Formula	Space group	Case	Theory	Remark	Result
GaB5P6	P1	Si substituting for B (site 3 of 5), 1 in 10	HSE06	-	substitutional energy 1.85 eV
LiLa2FeO6	R-3	Ge substituting for O, 1 in 24	PBEsol	not the ground state	total magnetization of the cell 14 Bohr magnetons; largest local spin magnetic moment μ_spin 2.926 Bohr magnetons
ordered Hg0.5Zn0.5S0.25Te0.75	#8	(010) surface, 6.5 Å film	r²SCAN	-	CBM depth below vacuum 3.91 eV
Ta3Mn	#123	(110) surface, 6.6 Å film	BEEF-vdW	-	density of states within about 0.2 eV of the Fermi energy 1.378 states/eV per atom
Ir3Ni	#187	(11-20) surface, 8.1 Å film	PBEsol	-	work function φ 5.01 eV
ordered MoSSe0.75Te0.25	#1	phosphorus substitutional on sulfur (site 1 of 4), 1 in 8	rVV10	doubtful: it relaxed to a cell whose proportions differ from the given one's by over 8%	theoretical energy gap between occupied and unoccupied states 0.000 eV
W9Sn2Pt16	#71	close pair	HSE06	doubtful: it includes the strain energy of another functional's geometry	defect–defect interaction energy (negative if attractive) -0.239 eV
ordered In0.5Ga0.375Al0.125Se	#111	neutral vacant gallium site (site 3 of 3), 32-atom cell	r²SCAN	-	average nearest-neighbor outward relaxation at the defect site 0.120 Å; largest displacement of a host atom 0.198 Å
CaZnSi2N4	#82	-	WC	-	average electron effective mass 0.33 m_e
monoclinic WP2	-	silver substitutional on tungsten, 1 in 12	WC	-	density of states within about 0.4 eV of the Fermi energy 0.340 states/eV per atom
ZrTiPd	#107	scandium substitutional on titanium, 1 in 9	PET-OMat-S (machine-learned potential)	-	substitutional energy -0.04 eV
Ti4Rh3	#148	neutral vacant rhodium site, 28-atom cell	r²SCAN	-	average nearest-neighbor outward relaxation at the defect site -0.084 Å; largest displacement of a host atom 0.098 Å
TiVN	#156	(11-20) surface, 4.3 Å film	optB88-vdW	doubtful: it includes the strain energy of another functional's geometry	surface energy γ 3.05 J/m^2
BaCu2Te2	#62	(010) surface, 6.6 Å film	HSE06	-	theoretical band gap 1.71 eV
Co2NiCuAl4	P4/mmm	neutral H interstitial, 32-atom cell	PBEsol	-	largest displacement of a host atom 0.126 Å
Ir3In7	#229	neutral iridium antisite on the indium site (7-fold site), 40-atom cell	OFR2	doubtful: the moment doesn't fit the electron count, so bands are partly filled on this k-mesh	theoretical energy gap between occupied and unoccupied states 0.000 eV
Al8Si	#139	-	LDA	doubtful	density of states within about 0.2 eV of the Fermi energy 0.419 states/eV per atom
Y3ZrRh4	P4/mmm	neutral Y vacancy (14-fold site), 32-atom cell	r²SCAN	-	density of states within about 0.4 eV of the Fermi energy 0.499 states/eV per atom
RbKPdBr4	#47	iodine substitutional on bromine, 1 in 16	HSE06	-	theoretical largest Eg near the Fermi energy 2.587 eV; theoretical energy gap between occupied and unoccupied states 2.587 eV
Ta3NbSe8	Imm2	-	r2SCAN+D3(BJ)	-	mean bond length at the Nb site for 6-fold coordination 2.600 Å
Pt7Cu2	#162	-	MS2	-	density of states within about 0.4 eV of the Fermi energy 1.097 states/eV per atom
Mg2Ga	P63/mmc	Li substituting for Mg, 1 in 36	WC	-	density of states within about 0.4 eV of the Fermi energy 0.407 states/eV per atom
AgCu2Al	#59	-	EAM (force field)	-	min. optical phonon freq. at Γ (imag. as negative) 86.31 cm⁻¹
KSrBrI2	#63	-	HSE06	-	formation energy per atom -1.99 eV atom⁻¹